Computed values

| Formula | Functional | Estimated position of the lowest-energy 4f–5d absorption of divalent europium [eV] |
|---|---|---|
| cubic calcium fluoride | r2SCAN+U ΔSCF, scaled to measurement | 2.97 |